Simulation summary

Compound  Space group  Case  Method  Remark  Defect formation enthalpy ΔHf [eV]
magnesium metasilicate  R32  neutral V_{O} defect (next to 2 Mg and 2 Si), vs. pure elements, 40 atoms/cell  AM05  doubtful: it includes the strain energy of another functional's geometry  6.25
O8SiSn3  Cmmm  neutral V_{O} defect (next to 3 Sn), vs. pure elements, 24 atoms/cell  DFT (LDA)  doubtful: it includes the strain energy of another functional's geometry  4.68
TaSnSe4  P2/m  neutral Se vacancy (next to 1 Sn and 2 Ta), 24-atom cell, from the pure elements  PBE+D3(BJ)  -  1.76
N4Ti3Zr  Pm-3m  neutral V_{Ti} defect, vs. pure elements, 32 atoms/cell  PET-MAD-S 1.6 (machine-learned potential)  -  2.95
MgO3Zn2  I-4m2  neutral Mg_{Zn} defect, 30-atom supercell at -2.4% equibiaxial strain parallel to (001), pure elements as reservoirs  DFT-r2SCAN  doubtful: it includes the strain energy of another functional's geometry  -2.51
InAl3As4  R3m  neutral In vacancy, 32-atom cell, from the pure elements  DFT-PBE  doubtful  2.74
Al2GaInO6  R3  neutral V_{O} defect (3-fold site), vs. pure elements, 40 atoms/cell  PBE+D4  doubtful: it includes the strain energy of another functional's geometry  5.66
As2Ga3InSb2  Amm2  neutral V_{Ga} defect (site 1 of 2), vs. pure elements, 32 atoms/cell  SevenNet-l3i5 (machine-learned potential)  -  1.34
open-framework elemental silicon (Si24)  -  neutral V_{Si} defect (site 1 of 3), vs. pure elements, 60 atoms/cell  MACE-MPA-0 (machine-learned potential)  -  2.44
Cd2MgO3  P-3m1  neutral V_{Mg} defect, vs. pure elements, 24 atoms/cell  DFT-PBE  -  7.21
CdHgSe2  P1  neutral Se vacancy (site 6 of 6), 24-atom cell, from the pure elements  DFT-PBE  doubtful: it includes the strain energy of another functional's geometry  1.45
O6Si2Sn  C2/c  neutral V_{Sn} defect, vs. pure elements, 36 atoms/cell  DFT-PBEsol  -  12.11
Ge3S8Si  C2  neutral V_{S} defect (site 3 of 4), vs. pure elements, 24 atoms/cell  r2SCAN+rVV10  doubtful: it includes the strain energy of another functional's geometry  2.21
costibite (cobalt sulfoantimonide)  -  neutral S_{Sb} defect, vs. pure elements, 24 atoms/cell  DFT-PBEsol  -  0.20
GeO4Ti  Cmmm  neutral V_{O} defect (next to 1 Ge and 2 Ti), vs. pure elements, 24 atoms/cell  DFT-PBEsol  -  4.43
silicon(IV) oxide  P1  neutral V_{O} defect (site 6 of 8), Si-rich limit, 24-atom supercell  AM05  doubtful: it includes the strain energy of another functional's geometry  1.03
FeOCl-type titanium nitride iodide  -  neutral antisite I on the Ti sublattice, 24-atom cell, from the pure elements  PBE+D3(BJ)  doubtful  8.15
A15 Zr3Sn  Pm-3n  neutral Sn vacancy, 32-atom cell, Sn-rich  PET-OMat-S (machine-learned potential)  -  3.90
epsilon-zirconium(II) hydride  I4/mmm  neutral H_{i} defect, H-rich limit, 24-atom supercell  PET-OMAD-S (machine-learned potential)  -  0.17
PtTe  R-3m  neutral V_{Pt} defect, Te-rich limit, 28-atom supercell  DFT-PBE  -  1.14
Ge3Si  P3m1  neutral Ge_{Si} defect (site 2 of 2), Si-rich limit, 32-atom supercell  DFT-PBEsol  -  -0.10
LaNb2O8Y  C2  neutral V_{O} defect (site 1 of 4), vs. pure elements, 24 atoms/cell  DFT-PBEsol  -  5.79
CGeSi2  R3m  neutral F_{i} defect, vs. pure elements, 28 atoms/cell  PET-MAD-S 1.6 (machine-learned potential)  -  -3.60
rutile SnO2  P42/mnm  neutral Sn vacancy, 24-atom cell, Sn-rich  DFT-PBEsol  doubtful: the run may have ended in a false, metastable or unconverged electronic or spin state  12.74
C2HfSi  P63mc  neutral H_{i} defect, +0.8% biaxial strain in the (0001) plane of the ordered structure, 32-atom supercell, referenced to the pure elements  SevenNet-l3i5 (machine-learned potential)  -  -0.57
Ge3N8Si2Sn  Pm  neutral V_{Ge} defect (site 3 of 3), vs. pure elements, 28 atoms/cell  DFT-PBEsol  -  9.06
AsIn4PSb2  P-42m  neutral P_{Sb} defect, vs. pure elements, 32 atoms/cell  PET-OMat-S (machine-learned potential)  -  -0.19
Ge3Se2SnTe2  Pm  neutral Te_{Se} defect (3-fold site), vs. pure elements, 32 atoms/cell  RPBE  doubtful: it includes the strain energy of another functional's geometry  0.49
disilicon dinitride oxide  Cmc21  neutral V_{N} defect, vs. pure elements, 40 atoms/cell  DFT-PBE  -  5.29
Al6N8SiZn  Pm  neutral Al_{i} defect, vs. pure elements, 32 atoms/cell  PBE+D4  doubtful: it includes the strain energy of another functional's geometry  6.83
Pd2Si  I4/mmm  neutral Si-on-Pd antisite, under +1.5% of biaxial strain in the (001) plane, 24-atom cell, Si-rich  PET-OMat-S (machine-learned potential)  -  0.91
Be4Se3S  P-43m  neutral S vacancy, 64-atom cell, from the pure elements  DFT-PBE  -  5.19